DFT results

The reaction C4H12NSi* + NH3 → C4H14N2Si + H* at a full inhibitor layer of bis(dimethylamino)dimethylsilane (bound by SiMe2(NMe2)2 + H* → SiC4H12N* + C2H7N; 2.1 per nm²) on amorphous SiO2 with 4.1×10¹⁴ OH/cm² (supercell area of 1.45 nm²) was studied in r2SCAN+rVV10 (remark: this method missed its lab check on layers' densities and losses; one patch of a glass that a learned potential made; the slab has a lower form), where its energy barrier with respect to the adsorbed state equals 1.15 eV, its transition-state energy relative to the separated reactants equals 0.76 eV, its ΔE, separated reactants → adsorbed products equals 0.16 eV, its overall energy change of reaction from isolated reactants to isolated products equals 1.21 eV and its desorption energy of the gaseous by-product equals 1.05 eV.